First-principles data

| crystal | space group | functional | N(E) within ~0.4 eV of EF [states/eV per atom] |
|---|---|---|---|
| Zr5S4 | I4/m, No. 87 | r²SCAN | 0.629 |